{"compound": "bulk crystalline AlF3", "space_group": "R-3c", "system": "etch reaction AlF3(s) + 3 HNMe2(g) → Al(NMe2)3(g) + 3 HF(g)", "method": "ωB97M-V//r2SCAN+rVV10", "remark": "only r2SCAN+rVV10 has a lab check's verdict", "overall reaction energy per atom removed [eV]": 6.34}
{"compound": "amorphous Al2O3 with 7.2 F per nm²", "system": "reaction Al* + 3 F* + 3 Hacac(g) → Al vacancy + Al(acac)3(g) + 3 HF(g) at a top Al atom (originally bonded to 2 O and 2 F), 1.11 nm² cell", "method": "ωB97M-V//r2SCAN+rVV10", "remark": "r2SCAN+rVV10 missed its lab check on which materials etch; one patch of a glass that a learned potential made; the surface is metastable, as it has a lower form", "overall reaction energy per atom removed [eV]": 1.82}
{"compound": "bulk crystalline LaF3", "space_group": "P-3c1", "system": "etch reaction LaF3(s) + HNMe2(g) → LaF2(NMe2)(g) + HF(g)", "method": "r2SCAN+rVV10", "overall reaction energy per atom removed [eV]": 6.07}
{"compound": "HfF4(100) facet", "system": "reaction Hf* + 4 F* + 2 Sn(acac)2(g) → Hf vacancy + HfF2(acac)2(g) + 2 SnF(acac)(g) at a top Hf atom (originally bonded to 6 F), surface area of 1.52 nm² per cell", "method": "ωB97M-V//r2SCAN+rVV10", "remark": "r2SCAN+rVV10 missed its lab check on which materials etch", "overall reaction energy per atom removed [eV]": 2.63}
{"compound": "fluorinated β-Ga2O3(010), with 11.6 F per nm²", "system": "reaction Ga* + 3 F* + HBr(g) → Ga vacancy + GaF2Br(g) + HF(g) at a top Ga atom (originally bonded to 3 F and 2 O), 1.37 nm² cell", "method": "HSE06-D3(BJ)//r2SCAN+rVV10", "remark": "r2SCAN+rVV10 missed its lab check on which materials etch; the surface is metastable, as it has a lower form", "overall reaction energy per atom removed [eV]": 3.72}
{"compound": "amorphous HfO2 surface with an F coverage of 6.7 nm⁻²", "system": "reaction Hf* + 4 F* + Hacac(g) → Hf vacancy + HfF3(acac)(g) + HF(g) at a top Hf atom (originally bonded to 5 F and 1 O), surface area of 1.19 nm² per cell", "method": "r2SCAN+rVV10", "remark": "this method missed its lab check on which materials etch; one patch of a glass that a learned potential made; the surface is metastable, as it has a lower form", "overall reaction energy per atom removed [eV]": 4.01}